DFT results

At the DFT (r2SCAN) level, a Cu interstitial defect in Al4Si (space group I4/m) (remark: sensitive to the k-mesh, with the framework broken) shows a binding energy of one added Cu atom of -1.28 eV.